{"compound": "Ge2 Mg1 Ru2 (100)", "space_group": "#139", "system": "8.4 Å thick", "method": "MS-B86bl", "remark": "doubtful: it includes the strain energy of another functional's geometry", "surface energy [J/m2]": 1.77}
{"compound": "Al3 Ga2 Zr1 (001)", "space_group": "#15", "system": "7.8 Å thick", "method": "HSE", "remark": "doubtful: it includes the strain energy of another functional's geometry", "surface energy [J/m2]": 0.79}
{"compound": "Au4 Ti1 (101)", "space_group": "#87", "system": "6.7 Å thick", "method": "r²SCAN", "surface energy [J/m2]": 1.53}
{"compound": "Mo2 Ta3 W1 (100)", "space_group": "#65", "system": "4.6 Å thick", "method": "HSEsol+SOC", "remark": "doubtful: it includes the strain energy of another functional's geometry", "surface energy [J/m2]": 3.13}
{"compound": "As2 Ca2 Ra1 (10-11)", "space_group": "#164", "system": "11.2 Å thick", "method": "HSE", "surface energy [J/m2]": 0.43}
{"compound": "CrRu5", "space_group": "Cm", "system": "(010) surface, 5.3 Å film", "method": "PET-OMat-S (machine-learned potential)", "surface energy [J/m2]": 3.02}
{"compound": "Ba2GeNAs", "space_group": "P21/m", "system": "(010) surface, 6.3 Å film", "method": "GGA-PBEsol", "surface energy [J/m2]": 0.49}
{"compound": "Hf3 N4 Nb1 (11-20)", "space_group": "#166", "system": "7.9 Å thick", "method": "PET-OMat-S (machine-learned potential)", "surface energy [J/m2]": 2.14}
{"compound": "Ni1 Si2 Sr1 (10-10)", "space_group": "#166", "system": "5.6 Å thick", "method": "HSE", "remark": "doubtful: it includes the strain energy of another functional's geometry", "surface energy [J/m2]": 1.27}
{"compound": "B2 C2 Sr1 (100)", "space_group": "#127", "system": "10.8 Å thick", "method": "HSEsol+SOC", "remark": "doubtful: it includes the strain energy of another functional's geometry", "surface energy [J/m2]": 2.11}
{"compound": "Mo1 Ni1 Si1 (100)", "space_group": "#62", "system": "8.9 Å thick", "method": "HSE", "remark": "doubtful: it includes the strain energy of another functional's geometry", "surface energy [J/m2]": 3.06}
{"compound": "Hf1 In1 Sc2 (110)", "space_group": "#123", "system": "9.2 Å thick", "method": "r²SCAN+SOC", "surface energy [J/m2]": 1.28}
{"compound": "Pd3AuSn6", "space_group": "R-3m", "system": "(11-20) surface, 8.8 Å film", "method": "r²SCAN+SOC", "remark": "doubtful: it includes the strain energy of another functional's geometry", "surface energy [J/m2]": 0.72}
{"compound": "Al2BP2As", "space_group": "I-4m2", "system": "(100) surface, 7.3 Å film", "method": "r²SCAN+D4+SOC", "surface energy [J/m2]": 0.98}
{"compound": "Hf1 Ni1 P1 (010)", "space_group": "#62", "system": "7.3 Å thick", "method": "r²SCAN", "surface energy [J/m2]": 2.20}
{"compound": "Al1 Au1 S2 (010)", "space_group": "#13", "system": "7.1 Å thick", "method": "GGA-PBEsol", "surface energy [J/m2]": 0.29}
{"compound": "Ag1 Au1 In1 (110)", "space_group": "#107", "system": "15.2 Å thick", "method": "optB86b-vdW", "remark": "doubtful: it includes the strain energy of another functional's geometry", "surface energy [J/m2]": 0.66}
{"compound": "Bi3SeS3", "space_group": "P21/m", "system": "(010) surface, 3.8 Å film", "method": "r²SCAN", "surface energy [J/m2]": 0.19}
{"compound": "Mg1 Se2 (100)", "space_group": "#12", "system": "9.2 Å thick", "method": "MACE-MPA-0 (machine-learned potential)", "surface energy [J/m2]": 0.19}
{"compound": "C2 Ga2 Nb1 Zr3 (11-20)", "space_group": "#156", "system": "4.9 Å thick", "method": "r²SCAN", "surface energy [J/m2]": 2.13}
{"compound": "Ca5Ag4Zn", "space_group": "P4/mmm", "system": "(101) surface, 7.2 Å film", "method": "r²SCAN", "surface energy [J/m2]": 0.77}
{"compound": "CsClF6", "space_group": "R-3", "system": "(11-20) surface, 15.8 Å film", "method": "r²SCAN+SOC", "remark": "doubtful: it includes the strain energy of another functional's geometry", "surface energy [J/m2]": 0.09}
{"compound": "Pt1 Rh1 (110)", "space_group": "#141", "system": "6.8 Å thick", "method": "OFR2", "remark": "doubtful: it includes the strain energy of another functional's geometry", "surface energy [J/m2]": 2.38}
{"compound": "Ti3Co2Cu", "space_group": "P4/mmm", "system": "(110) surface, 6.3 Å film", "method": "EAM (force field)", "surface energy [J/m2]": 1.67}
{"compound": "Bi1 O4 Sc1 (001)", "space_group": "#13", "system": "10.6 Å thick", "method": "rVV10", "remark": "doubtful: it includes the strain energy of another functional's geometry", "surface energy [J/m2]": 1.46}
{"compound": "rubidium calcium chloride (101)", "space_group": "#127", "system": "8.7 Å thick", "method": "LAK", "remark": "doubtful: it includes the strain energy of another functional's geometry", "surface energy [J/m2]": 0.41}
{"compound": "Ti2TaAl9", "space_group": "C2/m", "system": "(100) surface, 20.5 Å film", "method": "HSE", "remark": "doubtful: it includes the strain energy of another functional's geometry", "surface energy [J/m2]": 1.69}
{"compound": "Hf4 Mo1 Pd1 (110)", "space_group": "#123", "system": "11.7 Å thick", "method": "optB88-vdW", "remark": "doubtful: it includes the strain energy of another functional's geometry", "surface energy [J/m2]": 1.95}
{"compound": "Cu2 Ni5 Ti1 (100)", "space_group": "#139", "system": "3.6 Å thick", "method": "GGA-PBEsol", "surface energy [J/m2]": 2.43}
{"compound": "Ag2 Ca1 Ga1 (11-20)", "space_group": "#166", "system": "11.3 Å thick", "method": "GGA-PBEsol", "surface energy [J/m2]": 1.00}
{"compound": "TiTaNbRu3", "space_group": "P4mm", "system": "(110) surface, 8.6 Å film", "method": "r²SCAN", "surface energy [J/m2]": 2.52}
{"compound": "F6 Fe1 Y1 (100)", "space_group": "#12", "system": "5.2 Å thick", "method": "SevenNet-0 (machine-learned potential)", "surface energy [J/m2]": 0.70}